Calculated properties

r2SCAN-D4/SMD//B3LYP-D4 gives the aqueous-phase attack of the H2F3⁻ ion that cleaves the Si–N bond of Si(NH2)2(OH)-N(SiH3)2 (a cluster representing silicon nitride) (3 further explicit waters, etchant at 1 mol/L, associative path) (remark: this method missed its lab check; the vibrations don't confirm a saddle) a Gibbs energy of the third transition state relative to the separated reactants (Si-F forms, 25 °C) of -34.4 kJ/mol.

DFT-r2SCAN predicts that an H atom (neighbours In at 1.81 Å (which has 4 O), Zn at 1.90 Å (4 O); nearest O at 2.53 and 2.61 Å) at interstitial H (charge -1; as H on metal; nearest metals In at 1.8 Å, Zn at 1.9 Å, Ga at 2.7 Å, Zn at 2.8 Å and In at 3.6 Å) in amorphous 2:1:2 indium-gallium-zinc oxide (remark: such values missed their lab check, which had only other elements; a learned potential made the glass; usually not the lowest form at this charge; includes a lasting rearrangement of the glass) has a quadrupole coupling C_Q of ²H of 0.048 MHz and a field-gradient asymmetry η of 0.30.

harmonic transition-state theory on r2SCAN+rVV10//rev-vdW-DF2 predicts that the reaction PtF5* → PtF4* + F* on Pt(111) (remark: the same calculation in rev-vdW-DF2 missed its lab check on barriers) has a log10 of the forward rate constant in s⁻¹ (200 °C) of 6.8, a log10 of the forward rate constant in s⁻¹ (300 °C) of 7.9, a log10 of the forward rate constant in s⁻¹ (400 °C) of 8.6 and a log10 of the backward rate constant in s⁻¹ (300 °C, per site at unit coverages) of 2.6.

HSE06-D3(BJ)//r2SCAN+rVV10 with a CCSD(T) cluster correction gives the etch step (*O)2SiF2 + SF4(g) → (*O)SiF3 + *OSF3 (SF4 breaking the Si-O back bond; once the site has reacted with 1 HF) on amorphous SiO2 with a surface OH concentration of 4.1 × 10¹⁴ cm⁻² (at the Si that starts bonded to F at 1.57, F at 1.58, O at 1.59 and O at 1.61 Å, whose 1.61 Å bond breaks, 1.45 nm² cell) (remark: not checked against measurements; one patch of a glass that a learned potential made; one site of one small amorphous model; the surface is metastable, as it has a lower form) an adsorption energy before reaction (negative if bound) of -0.57 eV and a reaction energy (from the separated reactants to the product) of -0.32 eV.

DFT-HSE06 predicts that Se substituting for O in bixbyite diindium trioxide [Ia-3] (charge +1, spin 1/2, about C1 symmetry, nucleus: In with 6 O at 2.11 to 2.27 Å, 4.48 Å from the atom with the most spin) (remark: this charge is never the stable one; rough, as it's sensitive to the k-mesh; the isotropic part lacks core polarization) has a principal ¹¹⁵In hyperfine value (smallest in size) of -35.5 MHz, a principal ¹¹⁵In hyperfine value (middle in size) of -56.1 MHz and a principal ¹¹⁵In hyperfine value (largest in size) of -56.5 MHz.

optB88-vdW//rev-vdW-DF2 gives the reaction AlI* + H* → Al* + HI* on Al/Cu-terminated θ-CuAl2(101) (remark: this method puts whole depositions too far uphill) a reaction energy (each species adsorbed separately) of 1.51 eV.

rev-vdW-DF2 on r2SCAN+rVV10 geometries predicts that the reaction La-O + H2 → La-H + H-O of one molecule with one La-O bond in vitreous La2Si2O7 (at one 2.36 Å bond picked for a low transition state and for a low product, with the attacked La bonded to 7 O, and the leaving O to 3 La at angles of 109° and 110° to the bond) (remark: not checked against measurements; a learned potential made the glass; the search is unsure in glasses with a metal) has an energy of the molecule beside the bond before it reacts (relative to the free gas and the empty glass) of 0.08 eV.

ωB97M-V//r2SCAN+rVV10 predicts that atomic Br adsorbed on bare monoclinic HfO2(-111) (coverage 0.76 per nm²) (remark: not checked against measurements) has an adsorption energy (negative if bound) of -0.87 eV and an adsorption energy (against half a free Br2 molecule) of 0.14 eV.

DFT-HSE06 gives the Mg interstitial in elemental silicon (charge +1, spin 1/2, about Td symmetry, nucleus: Si with 4 Si at 2.35 to 2.36 Å, 9.74 Å from the atom with the most spin, mean of 12 alike) (remark: probably depends on the cell's size; sensitive to the k-mesh; the isotropic part lacks core polarization) an isotropic ²⁹Si hyperfine coupling a of -3.93 MHz and an axial ²⁹Si hyperfine coupling b (A∥ = a + 2b) of -0.26 MHz.

DFT-PBEsol predicts that perovskite BaZrO3 with 1 Cd for Ba in 8 formula units (stress-free, space group Pm, pseudocubic axes a ≤ b ≤ c) (remark: not checked against measurements; the cell is polar, so this may be a frozen ferroelectric's response; includes local shifts around the defects) has an ionic polarization from formal charges of 10.4 μC/cm².

r2SCAN+rVV10 on rescaled r2SCAN geometries gives the C interstitial in divanadium nitride [P-31m] (another low site, C takes a site of N and pushes that atom out, C next to 6 V, host N displaced off the lattice sites, 0.01 Å from the nearest ideal N site) (remark: not checked against measurements; the lowest interstitial has a host atom off its site, which may take a high barrier to reach) a relative energy (above r2SCAN's most stable site, which has C next to 6 V and 1 N, host N displaced off the lattice sites; without zero-point energy) of 0.06 eV.

r2SCAN+rVV10//rev-vdW-DF2 predicts that the reaction Ir(CH2CHCHCH2)(Cp)* → Ir(Cp)* + CH2CHCHCH2* on Ir(111) precovered with 1.9 (Cp) per nm² (1.61 nm² cell) (remark: the same calculation in rev-vdW-DF2 missed its lab check on clean surfaces' barriers; the layer has a lower arrangement that the search missed; DFT didn't follow the whole path; it binds differently on the clean surface; the clean surface's value is doubtful) has an energy of the transition state less that on the clean surface, both relative to the gas of 1.17 eV.

r2SCAN+rVV10 predicts that aluminum and vanadium co-doped HfO2, antipolar orthorhombic phase (Pbca), at 6.25% and 6.25% of cation sites, respectively (stress-free, one quasi-random Hf28Al2V2O64 cell) has an effective coordination number of O of 3.3 and a mean bond length of O of 2.092 Å.

harmonic transition-state theory on RPBE//rev-vdW-DF2 gives H transfer from adsorbed SiHCl3 to the surface, leaving adsorbed SiCl3, on Si-terminated C54-TiSi2(111) already bearing 4.4 CH3CH(CH3)O per square nanometer (1.36 nm² cell) (remark: the layer has a lower arrangement that the search missed; the barrier may be too high, as the path starts above the reactants' lowest state; the surface itself rearranges; counts from the reactant's rearranged layer; the top may be too high, as its layer is in a higher form than the reactant's; the search may have missed a lower arrangement of the layer; the barrier may be too low, as DFT didn't follow the whole path; may be too fast, as any rise to the separated fragments isn't counted) a log10 of the reaction probability per collision from the gas (300 °C, if the layer doesn't block it) of -24.1.

r2SCAN + T-matrix and Boltzmann transport gives P substituting for O in α-gallium sesquioxide (charge +5, P relaxed off the site, like an interstitial beside a vacancy, no free-carrier scattering, 1e20 defects/cm³, 300 K, relaxation-time approximation) (remark: this method missed its lab check on dopants that give free carriers; the defect's scattering is probably a little low) a phonon frequency (below which 50% of the heat is carried) of 2.0 THz and a phonon mean free path (below which 50% of the heat is carried) of 53 nm.

r2SCAN+rVV10 on rev-vdW-DF2 geometries predicts that an ordered monolayer of the thiol C18H38S (R-SH → RS* + ½ H2, R = octadecyl) on uncoated θ-TaN(0001) whose outermost layer is Ta (3.84 molecules per nm², 2 per cell) (remark: not checked against measurements; the uncoated surface has a lower, rebuilt form) has a reaction energy per molecule (from the uncoated surface and the gas, negative if favourable) of -4.73 eV.